{"formula": "barium silver fluoride (BaAg₆F₁₂)", "sg": "R3̄m", "xc": "r2SCAN meta-GGA", "formation energy [eV/atom]": -1.74}
{"formula": "Sc₂MnFe₃ intermetallic", "sg": "R3̄m", "xc": "r2SCAN meta-GGA", "volume [Å³/atom]": 14.9}
{"formula": "Sm2GeB2O8", "sg": "Pbcn", "xc": "HSE06 hybrid DFT", "remark": "4f levels left out", "theoretical band gap [eV]": 6.66}
{"formula": "HgGaAlO4", "sg": "Imma", "case": "(110) surface", "xc": "r2SCAN meta-GGA", "adsorption energy of whole H2O in the try's functional [eV]": -0.83}
{"formula": "SrAg₂GeSe₄", "sg": "I4̄", "xc": "r2SCAN meta-GGA", "volume [Å³/atom]": 29.1}
{"formula": "strontium calcium phosphide (Sr₂CaP₂)", "sg": "Cmc2₁", "xc": "a fit to the RPA's screening (on r2SCAN's bands)", "inverse range of the screening [Å⁻¹]": 1.17}
{"formula": "Ag₁₆ZnGa₆B₈PoS₃₂", "sg": "I4̄", "xc": "r2SCAN meta-GGA", "volume [Å³/atom]": 19.1}
{"formula": "cerium iron boride (CeFeB₄)", "sg": "Pbam", "xc": "r2SCAN meta-GGA", "formation energy [eV/atom]": -0.51}
{"formula": "CuHg2InS4", "sg": "I-4", "case": "(114) surface", "xc": "r2SCAN+rVV10", "surface energy [J/m2]": 0.58}
{"formula": "scandium titanium oxide (Sc₂Ti₂O₇)", "sg": "C2/m", "xc": "HSEsol", "volume [Å³/atom]": 12.8}
{"formula": "MgGeTeO₆", "sg": "P4₂nm", "case": "V_O×", "xc": "r2SCAN meta-GGA", "change of the net moment by a vacancy [μB]": 0.00}
{"formula": "FeTaTe2", "sg": "P21/c", "xc": "r2SCAN+rVV10", "formation energy [eV/atom]": -0.27}
{"formula": "Mg2VN3", "sg": "Cmc21", "xc": "r2SCAN meta-GGA", "flatness of the equilibrium shape": 1.21, "share of the equilibrium shape on its main form of face [%]": 35, "mean surface energy of the equilibrium shape [J/m²]": 1.69, "formation energy of a 5 nm particle [eV per atom]": -0.989}
{"formula": "MgTi₃ intermetallic", "sg": "Pm3̄m", "xc": "r2SCAN meta-GGA", "shear modulus [GPa]": 49, "Young's modulus [GPa]": 123}
{"formula": "indium titanium nitride (InTi₃N₂)", "sg": "P6₃/mmc", "case": "(101̄0) facet", "xc": "r2SCAN meta-GGA", "remark": "on (10−10), next to Ti", "barrier to splitting adsorbed H2 in r2SCAN [eV]": 0.21, "energy of H2's fragments side by side in r2SCAN [eV]": -0.93, "transition-state energy for splitting H2 in r2SCAN [eV]": -0.03}
{"formula": "O3-NaScO₂", "sg": "R3̄m", "xc": "r2SCAN meta-GGA", "density [g/cm³]": 3.56, "energy above competing phases [meV/atom]": -195, "cohesive energy [eV/atom]": 5.81}
{"formula": "thallium indium selenide (TlInSe)", "sg": "P31m", "xc": "r2SCAN+rVV10", "volume [Å³/atom]": 29.0}
{"formula": "Ba24Sc23GaO60", "sg": "Pm", "xc": "r2SCAN meta-GGA", "density [g/cm³]": 5.29, "energy above competing phases [meV/atom]": 25, "cohesive energy [eV/atom]": 6.30}
{"formula": "thallium hafnium selenide (Tl₂HfSe₃)", "sg": "P2₁/m", "xc": "G0W0@r2SCAN (with r2SCAN's spin-orbit coupling added)", "theoretical least direct gap by G0W0 with spin-orbit coupling [eV]": 1.42, "theoretical excess of the least direct gap over the band gap by G0W0 with spin-orbit coupling [eV]": 0.18}
{"formula": "CuInW2O8", "sg": "C2/c", "xc": "HSE06 hybrid DFT", "least vertical distance from the electrons' band to the next, near its edge, in HSE06, up to 5 eV [eV]": 0.28}
{"formula": "niobium antimonide (Nb₃Sb)", "sg": "I4̄2m", "xc": "r2SCAN meta-GGA", "net magnetic moment [μB/atom]": 0.00}
{"formula": "As2O3", "sg": "P21", "xc": "HSE06 hybrid DFT", "theoretical least direct gap [eV]": 4.43, "experiment": "As2O3 (monoclinic, P21/c): band gap 4.0 eV"}
{"formula": "bismuth tin selenide (Bi₂Sn₂Se₅)", "sg": "P3̄m1", "xc": "the study of doping limits (r2SCAN+rVV10, against HSE06's band edges)", "n-type doping limit below the conduction-band bottom [eV]": 0.16, "p-type doping limit above the valence-band top [eV]": 0.23}
{"formula": "Sc3SbSe2", "sg": "R-3m", "xc": "r2SCAN meta-GGA", "formation energy [eV/atom]": -1.56}